compound; symmetry; method; remark; result
F6MgOs; R-3; r²SCAN; -; ΔEf -2.60 eV per atom
Cl3CrK4Se2; R-3m; r²SCAN; -; calculated smallest valence-to-conduction band separation at the same k-point 1.36 eV
Cl6CrW; R3; r2SCAN+U; the magnetic order is undecided; "maximum magnetic moment on an individual atom 2.82 μB; magnetisation μ0M 0.35 T; energy of the lowest non-ferromagnetic order relative to the ferromagnetic state 0.0 meV per magnetic atom"
CaGeO8P2; C2/c; G0W0 with the Bethe-Salpeter equation (from r2SCAN); -; "lowest G₀W₀-BSE excitation energy at Q = 0 7.04 eV; calculated excitonic binding energy entering the optical bandgap 1.13 eV"